Computed values

Within optB86b-vdW on r2SCAN geometries, Si migration by the vacancy mechanism in Ir (Fm-3m) (on Ir's site, paired with a vacancy of Ir) (remark: not checked against measurements) is found to have an E<sub>m</sub> (3D) of 1.68 eV, an E<sub>saddle</sub>,max (solute hops) − E<sub>min</sub> (solute–vacancy pair) of 0.09 eV and an E<sub>b</sub>(solute–vacancy), with E<sub>b</sub> > 0 for attraction of 0.17 eV.